DFT results

formula	symmetry	theory	a [angstrom]	unit-cell parameter c [angstrom]	density [g/cc]	avg. NN distance rNN [angstrom]	shortest interatomic distance d_min [angstrom]
ScRhCuSi2	I-4m2	DFT-r2SCAN	3.863	10.02	5.944	2.453	2.288